DFT-r2SCAN run on monoclinic scandium iron boride (ScFe4B4) (P21/m) finished: volume = 9.5 Å³/atom
DFT-r2SCAN run on tetragonal BaPd2SbP (I4/mmm) finished: volume = 22.2 Å³/atom